Simulation summary

Q: What does PBEsol give for Pb4CdS5 (space group I4/m)?
A: The bulk elastic modulus is 60 GPa.

Task: estimate the HSE06 result for MgPd5Te (space group P4/mmm).
Answer: computed E_gap 0.00 eV

Q: What does r2SCAN+rVV10 give for HfZnNi (space group I4mm)?
A: The V/N is 14.8 A^3/atom.

Q: What does optB88-vdW give for Pd2Tl3 (space group P-3m1) (remark: without LO-TO splitting)?
A: The highest optical phonon frequency at Γ is 136 cm⁻¹.

Task: estimate the r2SCAN result for KNbO3 (potassium metaniobate) (space group Amm2) (+1.6% biaxial strain in the (010) plane).
Answer: maximum first-shell bond length around oxygen 2.025 Å and (010) out-of-plane strain -0.798 %

Task: estimate the LDA result for zinc-blende beryllium selenide (+0.8% biaxial strain in the (110) plane).
Answer: V/N 16.7 A^3/atom

Q: What does HISS give for La2Ni2SiP (space group P-6m2)?
A: The V/N is 19.7 A^3/atom.

Task: estimate the SevenNet-0 (machine-learned potential) result for Hg3ZnS3Te (space group Pm).
Answer: ΔE_f -0.26 eV per atom

Q: What does PBEsol give for NaMg2InS4 (space group I-42m)?
A: The mean high-frequency relative permittivity is 4.385, the long-wavelength index of refraction (isotropic average) is 2.094 and the birefringence n_∥ − n_⊥ relative to the optic axis is 0.055.

Q: What does HSE12+SOC give for HfPt7 (space group Fm-3m)?
A: The V/N is 15.6 A^3/atom.

Q: What does EAM (force field) give for TaW2Ti (space group C2/m)?
A: The frequency of the lowest Γ-point optical mode (negative values denote imaginary frequencies) is 84.44 cm⁻¹.

Task: estimate the LDA result for Ba2ScLiO4 (space group P4/mmm).
Answer: ΔE_f -3.01 eV per atom

Task: estimate the r2SCAN+rVV10 result for WNbC2 (space group Pmm2).
Answer: density of states N(E) averaged over approximately E_F ± 0.2 eV 0.602 states/eV per atom and average electron speed at the Fermi level 3.736 10⁵ m/s

Q: What does HSE06 give for Ti2PdAl3 (space group R-3m)?
A: The V/N is 15.7 A^3/atom.

Task: estimate the rVV10 result for HfSn2S4Se2 (space group P-3m1).
Answer: bulk elastic modulus 36 GPa

Task: estimate the r2SCAN result for Zr2Nb2CN3 (space group P4mm).
Answer: ΔE_f -1.42 eV per atom

Task: estimate the SG4 result for AgPd (space group P4/nmm) (4 + 4 superlattice).
Answer: density of states N(E) averaged over approximately E_F ± 0.4 eV 0.892 states/eV per atom

Q: What does PET-OMat-S+D3(BJ) (machine-learned potential) give for Ca2PtSe (space group R-3m)?
A: The ΔE_f is -1.31 eV per atom.

Task: estimate the PET-OMAD-S (machine-learned potential) result for BeZnSi2As4 (space group I-42m).
Answer: ΔE_f -0.17 eV per atom

Task: estimate the r2SCAN result for Pd5Cu (space group P4/mmm) (remark: without LO-TO splitting).
Answer: highest optical phonon frequency at Γ 230 cm⁻¹

Task: estimate the r2SCAN+D3(BJ) result for Hf2SiS6 (space group P-31m) (remark: doubtful: two programs disagree under rev-vdW-DF2).
Answer: c-axis lattice thermal conductivity at room temperature 1.768 W m-1 K-1

Q: What does r2SCAN give for LiLa2AuO2Se2 (space group P-4m2) (+2.4% biaxial strain in the (001) plane, other dimensions held) (remark: without LO-TO splitting)?
A: The highest optical phonon frequency at Γ is 419 cm⁻¹.

Task: estimate the PBEsol result for GaAlNP (space group Pmc21).
Answer: Debye temperature (elastic) 551.3 K

Task: estimate the r2SCAN result for TlSrSCl (space group R3m).
Answer: ΔE_f -1.83 eV per atom

Q: What does HSE06 give for Sn3Ge5 (space group Pmm2)?
A: The computed E_gap is 0.00 eV.

Q: What does HSE06+D3(BJ) give for SbP5 (space group Cm) (on the lattice of AsP5)?
A: The computed E_gap is 0.47 eV.

Q: What does PET-OMAD-S (machine-learned potential) give for MgCd2Hg2Te5 (space group Imm2)?
A: The ΔE_f is -0.37 eV per atom.

Task: estimate the PBEsol+DMFT result for Cu3Au-type CrPt3 (+1.5% biaxial strain in the (001) plane).
Answer: largest long-lived d-shell local moment in the paramagnetic state 3.591 μB and largest unscreened (instantaneous) d-shell local moment 3.821 μB

Task: estimate the PET-OMat-S (machine-learned potential) result for SrBi2S4 (space group Cmcm).
Answer: bulk elastic modulus 54 GPa

Q: What does LDA give for NaMnCl3 (space group R-3) (-3% biaxial strain in the (11-20) plane)?
A: The maximum spin magnetic moment on a single atom is 4.593 μB.

Q: What does PBEsol give for Hf3Ag2AuZn6 (space group Immm)?
A: The bulk elastic modulus is 128 GPa.

Q: What does r2SCAN+rVV10 give for Na2V2Br5Cl (space group Amm2) (remark: not the ground state)?
A: The maximum spin magnetic moment on a single atom is 2.603 μB.